Simulation summary

Task: estimate the GGA-PBEsol result for the band of the up-and-down vibration of H bonded to three Mo (mixed with the in-plane vibration of H bonded to three Mo; the higher in wavenumber of 2 such; one mode per cell) at the reacting site after the step SiH3* → SiH2* + H* (earlier: SiH4 dissociates at its bond to H) on clean Mo(110) (1.1 nm² surface cell) (remark: such values missed their lab check in r2SCAN+rVV10; the product may have lower forms).
Answer: harmonic wavenumber 1189 cm-1

Task: estimate the HSE result for a defect pair of a substitutional tellurium impurity and a substitutional antimony impurity (TeSi–SbSi) in diamond cubic Si (charge 0, spin 1/2, about C3v symmetry, nucleus: Si with 4 Si at 2.36 Å, 4.48 Å from the atom with the most spin, mean of 3 alike) (remark: the cell is far too small for this state; the isotropic part lacks core polarization).
Answer: principal ²⁹Si hyperfine value (smallest in size) -14.9 MHz, principal ²⁹Si hyperfine value (middle in size) -14.9 MHz and principal ²⁹Si hyperfine value (largest in size) -15.3 MHz

Q: What does r2SCAN on r2SCAN+rVV10 geometries give for a surface O atom (bonded to H and 2 Hf; 0.2 Å above the adsorbate-free surface's top heavy atom) beside reacted HCOOH (split into CHO2 (on Hf) and H (on O)) on pristine monoclinic HfO2(001) (adsorbed at a surface density of 0.95 × 10¹⁴ per cm²) (remark: the surface is metastable, as it has a lower form; other products may be lower)?
A: The Bader charge of O (ground state) is -1.30 e and the Bader charge of O (with the core hole, counting its charge) is -0.79 e.

Q: What does rev-vdW-DF2 give for atomic S on the Al/Co-terminated CoAl(110) surface (1.5 S atoms/nm², most stable site)?
A: The largest displacement of a host atom is 0.11 Å and the strain energy of the host lattice is 0.10 eV.